H6IrNa2O6 (space group P-1, No. 2) was studied in r2SCAN+rVV10, where its atomic volume equals 8.6 Å3/atom.